First-principles data

orthorhombic scandium aluminum nitride (ScAl3N4) in Amm2, -2.4% uniaxial deformation along [010] by HSE06+BSE => n at 589 nm including e–h interaction 2.394